DFT results

With rev-vdW-DF2, we obtain for an ordered monolayer of the sulfonic acid C18H38O3S (R-SO3H → RSO3* + ½ H2, R = octadecyl) on clean Ru(0001) (4.54 × 10¹⁴ molecules/cm², 2 per cell) a number of gauche bonds in the tails of 0 per cell, a mean number of bonds to the surface of 3 per molecule and a mean bond length from the molecule's O to the surface's Ru of 2.21 Å.